Computed values

We ran DFT-LDA on SnPtS$_2$Se$_2$ (C2/m) and found that its m$_h$* (harmonic average over directions) is 0.525 mₑ.